Computed values

Crystal  Symmetry  Case  Functional  Remark  Result
cubic MoCoGa intermetallic  F-43m  substitutional Ir on the Co site (IrCo), 1 in 8  HSE  doubtful: the k-points may have missed a band edge, or a crossing of bands  theoretical largest energy gap near the Fermi level 0.268 eV; theoretical energy gap between occupied and unoccupied states 0.268 eV
BaHfAs2O8  P-3  -  r²SCAN  -  enthalpy of formation -2.45 eV/atom
tetragonal silver telluride Ag3Te2  P-42_1m  (001) surface plane, 10.2 Å film  r²SCAN  -  vacuum work function 5.24 eV
orthorhombic yttrium nickel germanide YNiGe3  Cmmm  -  HSE  -  electronic DOS in a window of about ±0.2 eV centered on the Fermi energy 0.214 states/eV per atom